First-principles data

bare Al(111) substrate, ordered monolayer of the phosphonic acid C18H39O3P (R-PO(OH)2 → RPO3H* + ½ H2, R = octadecyl), packing density 4.84 molecules/nm², 1 per supercell; rev-vdW-DF2 (remark: not checked against measurements); work function of the uncoated surface: 4.32 eV
bare Ir(111) substrate, ordered monolayer of the carboxylic acid C5H10O2 (R-COOH → RCOO* + ½ H2, R = butyl), packing density 5.24 molecules/nm², 1 per supercell; r2SCAN+rVV10 on rev-vdW-DF2 geometries (remark: not checked against measurements); work function of the uncoated surface: 5.64 eV
bare Ag(111) substrate, ordered monolayer of the thiol C7H8S (R-SH → RS* + ½ H2, R = benzyl), packing density 4.63 molecules/nm², 2 per supercell; r2SCAN+rVV10 on rev-vdW-DF2 geometries (remark: not checked against measurements); work function of the uncoated surface: 4.53 eV